First-principles data

Within r2SCAN, the 12 O atoms (those within 4 Å of the defect) at an O vacancy (charge 0; the missing O was bonded to 3 In and 1 Ga; nearest metals In at 2.2 Å, Ga at 2.2 Å, In at 2.4 Å, In at 2.8 Å and In at 3.0 Å) in low-density amorphous structure of InGaZnO4 at 5.53 grams per cubic centimetre (remark: not checked against measurements; a learned potential made the glass) is found to have an initial-state contribution to the mean oxygen 1s binding-energy shift from the same atoms in the absence of the defect of 0.31 eV.
The 13 O atoms (those within 4 Å of the defect) at an O vacancy (charge 0; the missing O was bonded to 4 In; nearest metals In at 1.6 Å, In at 1.8 Å, In at 2.2 Å, In at 2.5 Å and In at 3.6 Å) in In2O3 in the amorphous state was studied in r2SCAN (remark: not checked against measurements; a learned potential made the glass), where its initial-state contribution to the mean oxygen 1s binding-energy shift from the same atoms in the absence of the defect equals 0.01 eV.